| compound | space group | functional | remark | energy of formation [eV/atom] | observed |
|---|---|---|---|---|---|
| Mo2N (dimolybdenum nitride) | Pnnm | optB88-vdW | doubtful: it includes the strain energy of another functional's geometry | -0.37 | Mo2N (phase not stated): formation enthalpy = -19.5 kcal/mol, or -0.2819 eV/atom (298 K) |
| ordered Sc0.5Al0.25Ga0.25N | R3m | DFT-r2SCAN | - | -1.44 | - |
| InAlZnTi3 | I4/mmm | SevenNet-l3i5 (machine-learned potential) | - | -0.29 | - |
| SrGeN2 | I-42d | TM | - | -0.68 | - |
| SnZr3H | Pm-3m | DFT-r2SCAN | - | -0.51 | - |
| Al3NbTi2 | P-3m1 | DFT-r2SCAN | - | -0.31 | - |
| Y2B2O4SeS | Cm | SevenNet-l3i5 (machine-learned potential) | - | -2.51 | - |
| InK3Cl6 | R-3 | BLYP | - | -1.72 | - |
| AuK2As | Cmcm | DFT-r2SCAN | - | -0.63 | - |
| InPtSi | F-43m | DFT-r2SCAN | - | -0.38 | - |
| ordered W0.8Mo0.2N | P-6m2 | MACE-MPA-0 (machine-learned potential) | - | -0.29 | - |
| ordered Sn0.1Ge0.9 | Cm | DFT-PBEsol | - | 0.02 | - |